[HSE06 on r2SCAN geometries] SiGe (space group F-43m) doped with 7.3×10²⁰ cm⁻³ Zn occupying 3.12% of the Ge sublattice, chemically ordered alloy, periodic neutral impurities, r2SCAN lattice of the undoped host, spin-orbit coupling neglected (remark: not checked against measurements): L-valley energy relative to the conduction band minimum in the undoped host = 0.427 eV, shift of the L-point conduction band valley relative to EC after doping = 0.015 eV